compound & symmetry & method & me* [mₑ] \\
\hline
SSe₇Si₃Sn & P1 & PBE & 1.39 \\